Formula; Space group; Case; Method; Remark; Result
Ru(EtCp)2 adsorbed on bare Rh(111); -; coverage 1.01 per nm², intact; rev-vdW-DF2; "the same calculation in r2SCAN+rVV10 missed its lab check; partly dissociated, with a bond stretched by over 18%"; adsorption energy (negative if bound) -1.75 eV
gas-phase dissociation Ru(cod)(CO)⁺ → Ru(cod)⁺ + CO; -; cod: 1,5-cyclooctadiene; ωB97M-V//ωB97X-D3(BJ); "not checked against measurements; far from the other functionals"; fragmentation energy at 0 K 1.48 eV
gaseous LaO(OH); -; name: hydroxooxolanthanum; CCSD(T)//ωB97X-D3(BJ); not checked against measurements; "IE_v 8.60 eV; adiabatic ionization energy (AIE) 8.30 eV; EA (vertical) 0.66 eV; adiabatic electron affinity (AEA) 0.66 eV; vertical detachment energy (VDE) of the anion 0.77 eV"
H-covered Si(001)-2×1, strained by +1.5% in its plane; -; reaction H* + H* → H2(g) (recombinative desorption) at the two atoms of one dimer (Si-H and Si-H), 2.44 nm² cell; r2SCAN+rVV10; -; "d(H–H) at the TS (bond formed) 0.95 Å; R(Si-H) in the transition-state geometry, shorter of the two bonds broken 1.70 Å; TS bond length of the longer of the two Si–H bonds that are cleaved 2.13 Å; lower bound on the TS imaginary frequency 788 cm⁻¹"
wurtzite-type Al0.83Sc0.17N with yttrium substituted on 16.7% of the cation sites; -; stress-free, one quasi-random Al32Sc8Y8N48 cell; DFT-r2SCAN; -; "basal-plane static dielectric constant at fixed strain 10.06; ε∥(0) for E ∥ c at fixed strain 13.01"
Ru (ruthenium); P6_3/mmc; free-standing 0.43 nm thick (0001) film, 2 atomic layers, 300 K, current along [11-20]; RPBE on rescaled r2SCAN geometries; not checked against measurements; "G_ball/W (ΔEF = -0.2 eV) 9.58 G₀/nm; G_ball/W (ΔEF = -0.1 eV) 9.72 G₀/nm; G_ball/W (ΔEF = +0.1 eV) 9.49 G₀/nm; G_ball/W (ΔEF = +0.2 eV) 12.1 G₀/nm"
amorphous HfO2 with 6.7 OH per nm²; -; reaction O-H* + Ru(dmbd)(CO)3 → O-Ru(CO)3(dmbd·H)* (Ru(dmbd)(CO)3 = tricarbonyl(2,3-dimethylbutadiene)ruthenium), 1.19 nm² cell; HSE06-D3(BJ)//r2SCAN+rVV10; "not checked against measurements; one patch of a glass that a learned potential made"; reaction energy to the adsorbed products relative to the separated reactants (annealed surface) -0.15 eV
amorphous 1:1:2 indium-gallium-zinc oxide; -; "Zn atom (neighbours O at 1.88, 1.88 and 1.97 Å; nearest metal Zn at 2.84 Å; 2.76 Å from the defect) at an O vacancy (charge +2; the missing O was bonded to 1 In and 3 Zn; nearest metals In at 2.1 Å, Zn at 2.3 Å, Zn at 2.5 Å, Zn at 2.8 Å and Ga at 3.4 Å)"; HSE06 on r2SCAN geometries; "such values missed their lab check; a learned potential made the glass"; "⁶⁷Zn quadrupole coupling constant (C_Q) 54.9 MHz; asymmetry ηQ of the quadrupole coupling tensor 0.18"
RuAl (ruthenium aluminide); Pm-3m; free-standing 0.45 nm thick (100) film, 3 atomic layers, both faces Al-terminated, 300 K, current along [010]; PBEsol on rescaled r2SCAN geometries; not checked against measurements; "width-normalised Sharvin conductance GSh/W 3.89 G₀/nm; ballistic electrical conductance divided by cross-section area 0.674 ×10¹⁵ S/m²; ballistic conductance per unit area relative to bulk 0.527; (σ/τ)/(σ/τ)_bulk at equal constant τ 0.348; majority-spin ballistic conductance fraction G_maj/(G_maj + G_min) 65 %"
bare W(110); -; "surface W atom (bonded to 10 W, and to Hf of the adsorbate; level with the adsorbate-free surface's top heavy atom) beside the adsorbed product of the step Hf(NMe2)4 → Hf(NMe2)3* + NMe2*, coverage 0.88 per nm²"; RPBE ΔSCF on r2SCAN+rVV10 geometries; "its lab check passed, but had no case like this; the product may have lower forms"; "tungsten 4f7/2 electron binding energy below the Fermi level after calibration against a single experimental peak 30.93 eV; W 4f7/2 core-level shift with respect to the substrate line -0.47 eV"
gas-phase dissociative electron attachment e⁻ + MgCl(NMe2) → Mg(NMe2)⁻ + Cl; -; -; CCSD(T)//ωB97X-D3(BJ); not checked against measurements; thermochemical threshold at 0 K 3.62 eV
an isolated pair of neutral Mn and Fe atoms; -; lowest electronic state found, relative to the separate atoms; scalar-relativistic Hartree-Fock; not checked against measurements; "V(r = 1.1 Å) 44.01 eV; V(r = 1.2 Å) 31.15 eV; V(r = 1.3 Å) 23.42 eV; V(r = 1.4 Å) 17.61 eV; V(r = 1.5 Å) 13.18 eV; V(r = 1.6 Å) 10.09 eV"
antipolar orthorhombic HfO2 (Pbca) with 6.25% of the cations replaced by Al and 3.12% of the anions by F; -; stress-free, one quasi-random Hf30Al2O62F2 cell; r2SCAN+rVV10; -; "effective coordination number of F 1.8; d_mean(F), bond length 2.000 Å"
Al(N(CH3)2)(Me-amd)* → Al(Me-amd)* + N(CH3)2* on the Al/Sc-terminated Al3Sc(111) surface; -; Me-amd: N,N'-dimethylacetamidinate; harmonic transition-state theory on rev-vdW-DF2; this method missed its lab check on barriers; "log10 of the forward rate coefficient in s⁻¹ at 200 °C 0.8; log10 of the forward rate coefficient in s⁻¹ at 300 °C 2.9; log10 of the forward rate coefficient in s⁻¹ at 400 °C 4.4; log10 of the backward rate constant in site⁻¹ s⁻¹ at 300 °C and unit coverages 9.5"
hexagonal gallium nitride; -; Sc_Ga, neutral; DFT-HSE06; from a small supercell, whose images affect the defect strongly; "d(Sc–N) for the 3 closest N atoms 2.05 Å; force constant k of the Sc–N stretch (3 nearest N atoms) 10.4 eV/Å²; Sc–N distance (4th nearest N atom) 2.07 Å; Sc–N stretching force constant for the 4th nearest N atom 9.0 eV/Å²"
Cu/ZrN(100) (single adatom, bare surface); -; -; r2SCAN+rVV10; the program warned about an electronic state; "minimum adatom–N distance in the ground-state adsorption geometry 2.05 Å; perpendicular height over the clean surface's highest atom, in the most favorable site 1.86 Å; Bader charge at the most stable site -0.53 e; abs(ms) of the adatom from Hirshfeld partitioning, lowest-energy adsorption site 0.00 μ_B"
α-alumina; -; Pd_i; DFT-HSE06; "a further charge may be stable; a lower state may be missing; the guest may have taken a host atom's site; this method missed its lab check"; max. stable charge state q 4 e
hydrogen interstitial (H_i) in amorphous In2O3; -; 180-atom sample no. 6; HSE06 (relaxed in HSE06) + transition-state theory with r2SCAN prefactors; "a learned potential made the glass; the activation energy is too high, to judge by measurements"; "activation energy of diffusion for the defect in the +1 charge state, 100–400 °C 1.32 eV; log10 of the frequency factor D0 for diffusion in cm²/s, charge +1, 100–400 °C -1.5"
RuO2(110) (clean surface); -; reaction H2 → H* + H*, 1.18 nm² cell; optB88-vdW//r2SCAN+rVV10; "r2SCAN+rVV10 missed its lab check on barriers; its electronic state is in doubt; r2SCAN+rVV10's magnetism here may be an artefact"; "activation barrier relative to the adsorbed state 0.38 eV; transition-state energy referenced to the reactants at infinite separation -0.11 eV"
gas-phase dissociative ionization e⁻ + ZrCpCl2 → ZrCl2 + Cp⁺ + 2 e⁻; -; -; PBE0-D3(BJ)//ωB97X-D3(BJ); not checked against measurements; thermochemical threshold at 0 K 12.95 eV
H at an interstitial site near the interface between (1-100)-oriented 4H-SiC and its SiO2 overlayer; -; 2.3 Å into the amorphous SiO2 from interface 1, bonded to 1 O at charge +1, bonded to 1 O at charge -1, Fermi level at the VBM of 4H-SiC, against H2 molecules; DFT-r2SCAN; "one site in one model; probably a metastable form; the H stays a proton, with its electrons on the stack's own atoms; not checked against measurements"; "defect formation energy in charge state 0 0.36 eV; defect formation energy in charge state -1 1.50 eV"
Mo(HCl)(NH2)Cl adsorbed on the Mo/N-terminated (001) surface of β-Mo2N; -; -; rev-vdW-DF2; "this method missed its lab check; some starts fell apart, so it may be short-lived"; formation energy ΔEf with respect to solid molybdenum and gaseous HCl, NH3 and H2 -2.54 eV
amorphous 1:2:1 indium-gallium-zinc oxide; -; Zn atom (bonded to 5 O at 1.97 to 2.33 Å), defect-free, quenched sample 3; HSE06 on r2SCAN geometries; "such values missed their lab check; a learned potential made the glass"; ⁶⁷Zn quadrupole coupling constant (C_Q) 23.4 MHz
dissociation of adsorbed H2 into 2 adsorbed H atoms on Mo(110) at a H precoverage of 8.0 nm⁻²; -; 1.12 nm² cell; r2SCAN+rVV10//rev-vdW-DF2; the same calculation in rev-vdW-DF2 missed its lab check on clean surfaces' barriers; "Ea of the reverse step, with the products adsorbed apart as the reference 1.13 eV; transition-state energy referenced to the vapor-phase reactant -0.37 eV; ΔΔE_TS (covered − clean, each vs. gas phase) 0.07 eV"
polar Pca2₁ phase of ZrO2 with 3.12 cat.% Y and 3.12 cat.% Ta; -; stress-free, one quasi-random Zr30YTaO64 cell; DFT-r2SCAN; -; "orientationally averaged static dielectric constant, clamped cell 26.1; low-frequency dielectric constant along [100], the long axis, at constant strain 22.0; strain-clamped static dielectric constant εbb 28.4; static dielectric constant parallel to the polarization axis c at constant strain 27.8"
gaseous RuCl2(OH); -; name: dichloro(hydroxo)ruthenium; B2GP-PLYP-D3(BJ)//ωB97X-D3(BJ); "not checked against measurements; a ground state's spin is unsure"; "IE_v 9.32 eV; adiabatic ionization energy (AIE) 8.91 eV; EA (vertical) 2.49 eV; adiabatic electron affinity (AEA) 2.99 eV"
amorphous MoO3 with 4.1 OH/nm² (model of the native oxide on Mo); -; reaction O-H* + MoCl5 → O-MoCl4* + HCl (with that O pulled off the surface), 1.46 nm² cell; HSE06-D3(BJ)//r2SCAN+rVV10; "r2SCAN+rVV10 missed its lab check on barriers; from a constrained structure, not a true saddle; one patch of a glass that a learned potential made"; "activation barrier relative to the adsorbed state 0.83 eV; transition-state energy referenced to the reactants at infinite separation -0.12 eV"
gaseous Pt(PMe3); -; name: (trimethylphosphine)platinum; ωB97M-V//ωB97X-D3(BJ); "not checked against measurements; unsure, as CCSD(T) disagrees"; "IE_v 6.91 eV; adiabatic ionization energy (AIE) 6.69 eV"
zinc blende gallium arsenide; -; Cu_i, charge +1, no free-carrier scattering, 1e20 defects/cm³; HSE06 (partly with r2SCAN force constants) + T-matrix and Boltzmann transport; "the same calculation in r2SCAN missed its lab check on dopants that give free carriers; the defect's scattering is probably a little low; rough, as it relaxed to another structure than r2SCAN's; that move may be an artifact of one k-point"; "relative reduction in κph (300 K) 49 %; additional thermal resistivity at 300 K 21 m K/kW"
nitrided SiO2 on Si0.75Ge0.25(110) strained to Si; -; mean line of the regular Ge atoms inside the Si0.75Ge0.25 in a stack; PBEsol on HSE06 geometries; one small model of the interface; σ of the initial-state Ge 2p core-level shifts over atoms 0.04 eV
reaction C2* → 2 C* on Si/Ti-terminated C54-TiSi2(131) (axes a < b < c); -; -; rev-vdW-DF2; "the saddle has no imaginary mode on a rigid slab; the surface itself rearranges; a much lower path may exist"; "breaking C–C bond length in the transition state 2.20 Å; Q_ads^TS (Bader, net) -3.82 e; zero-point energy correction to the forward activation energy -0.05 eV"
a single Cu adatom on Co(0001) with Ga in a quarter of its top layer; -; -; RPBE; the added element's arrangement is assumed; "nearest-neighbour distance to Co at the saddle point for the most facile hop 2.31 Å; elevation above the unadsorbed surface's outermost atom at the activated state of the easiest hop 1.66 Å; Bader charge at the saddle point of the lowest-barrier hop 0.01 e; magnitude of the adatom's Hirshfeld magnetic moment (spin only) at the easiest hop's transition state 0.02 μ_B"